Simulation summary

Formula & Case & Method & Remark & Result \\
\hline
clean W(110) surface & full inhibitor layer of 1,2-ethanedithiol (bound by ethanedithiol → C2H5S2* + ½ H2), 1.48 nm² cell, 3.4 molecules per nm² & r2SCAN+rVV10 & a denser layer of further products may form & mean length of the S-W bonds to the surface 2.51 Å; mean Bader charge of a molecule's largest adsorbed fragment -0.94 e; change in the cell's dipole moment from the uninhibited surface (positive if its positive end points outward) 2.00 e Å \\
amorphous HfO$_{2}$ with 6.7 OH/nm² & reaction Hf(NEtMe)4 → HfC12H32N4(H)* (in which the surface's O-H bond parts, with what it took from the surface in brackets; Hf(NEtMe)4 = tetrakis(ethylmethylamido)hafnium) at a full inhibitor layer of trimethoxy(propyl)silane (bound by Si(nPr)(OMe)3 + H* → SiC5H13O2* + CH4O; 2.5 per nm²), 1.19 nm² cell, gas at 10 Pa & transition-state theory on HSE06-D3(BJ)//r2SCAN+rVV10 & not checked against measurements; an unconfirmed saddle; one patch of a glass that a learned potential made; other bonds change too; the product can fall back, so it assumes a further step that takes 1 s; with estimated vibrations & log10 of the net rate per site in s⁻¹, ignoring competing reactions (250 °C) -23.4; log10 of the net rate per site in s⁻¹, ignoring competing reactions (350 °C) -22.5 \\
methylated amorphous SiO$_{2}$ with 2.8 × 10¹⁴ Si-CH$_{3}$/cm² and 1.4 × 10¹⁴ OH/cm² (SiOCH model) & reaction Ru(tmm)(CO)3 → Ru(tmm)(CO)2* + CO (Ru(tmm)(CO)3 = tricarbonyl(trimethylenemethane)ruthenium) at a full inhibitor layer of (3-aminopropyl)triethoxysilane (bound by APTES + H* → SiC7H18NO2* + C2H6O; 0.7 per nm²), 1.45 nm² cell & r2SCAN+rVV10 & one patch of a glass that a learned potential made; the slab may have a lower form & Bader charge of the reacting O atom at the transition state -1.67 e; Bader charge of the reacting Ru atom at the transition state 0.85 e; Bader charge of the reacting C atom at the transition state 1.17 e \\
Mo(110)-(2×1)-O (0.5 ML, threefold hollow sites) & reaction [C4H9S]* + HfCl4 → Cl* + [C4H9S]HfCl3* at a full inhibitor layer of butanethiol (bound by BuSH → C4H9S* + ½ H2; 5.0 per nm²), less one molecule per cell,, 1.82 nm² cell & rev-vdW-DF2//r2SCAN+rVV10 & not checked against measurements; the reference layer relaxed to a lower form & reaction energy (from the separated reactants to the adsorbed products) -1.24 eV; reaction energy (from the separated reactants to the separated products) 1.62 eV \\